Calculated properties

Calculations on the reaction Si3H8(g) → SiH(SiH3)2* + H* (dissociative adsorption) at the two atoms of the upper terrace's last dimer (bare Si and bare Si) on otherwise H-covered Si(001)-2×1 with rebonded SB steps (4.73 nm² cell) with transition-state theory on HSE06-D3(BJ)//r2SCAN+rVV10 with a CCSD(T) cluster correction (remark: r2SCAN+rVV10 missed its lab check on barriers) yield a log10[k(800 °C)/s⁻¹], starting from the adsorbed state of 10.5 and a log10[k(1000 °C)/s⁻¹], starting from the adsorbed state of 10.8. With transition-state theory on ωB97M-V//r2SCAN+rVV10 with a CCSD(T) cluster correction, we obtain for the reaction H* + Br* → HBr(g) (recombinative desorption) at the two atoms of one dimer (Si-H and Ge-Br) on hydrogen-passivated (2×1) reconstruction of the silicon (001) surface, outside the reaction site (surface cell area 2.36 nm²) (remark: r2SCAN+rVV10 missed its lab check on barriers; the products lie above the transition state; the saddle may be that of another motion) a log₁₀ of the first-order rate constant for barrier crossing at 400 °C, in s⁻¹ of -4.4, a log₁₀ of the first-order rate constant for barrier crossing at 600 °C, in s⁻¹ of -0.1, a log₁₀ of the first-order rate constant for barrier crossing at 800 °C, in s⁻¹ of 2.6 and a log₁₀ of the first-order rate constant for barrier crossing at 1000 °C, in s⁻¹ of 4.5. With transition-state theory on ωB97M-V//r2SCAN+rVV10, we obtain for the reaction O-H* + (O)2Zr(C5H5)(NMe2)* → (O)3Zr(C5H5)* + HNMe2 (later ligand exchange; following O-H* + ZrCp(NMe2)3 → O-Zr(C5H5)(NMe2)2* + HNMe2 and then O-H* + O-Zr(C5H5)(NMe2)2* → (O)2Zr(C5H5)(NMe2)* + HNMe2; the grafted Zr is bonded to two O of the surface) on amorphous SiO2 with an areal OH density of 4.1 groups/nm² (surface cell area 1.45 nm²) (remark: r2SCAN+rVV10 missed its lab check on barriers; may be largely strain; one patch of a glass that a learned potential made) a log₁₀ of the first-order rate constant for barrier crossing at 100 °C, in s⁻¹ of 9.9, a log₁₀ of the first-order rate constant for barrier crossing at 200 °C, in s⁻¹ of 10.5, a log₁₀ of the first-order rate constant for barrier crossing at 300 °C, in s⁻¹ of 10.9 and a log₁₀ of the first-order rate constant for barrier crossing at 400 °C, in s⁻¹ of 11.1. With transition-state theory on RPBE//r2SCAN+rVV10, we obtain for the reaction SiH2(g) + NH2* → NH(SiH3)* (insertion in a surface bond) at a surface Ga atom on otherwise H-terminated GaN(0001) (75% H coverage of the top-layer atoms, H bonded to a neighbouring Ga, lateral cell area 1.05 nm²) (remark: not checked against measurements; a higher saddle may lie on the way; the surface rearranged as it relaxed) a log10[k(700 °C)/s⁻¹], starting from the adsorbed state of -1.0, a log10[k(900 °C)/s⁻¹], starting from the adsorbed state of 1.6 and a log10[k(1100 °C)/s⁻¹], starting from the adsorbed state of 3.5.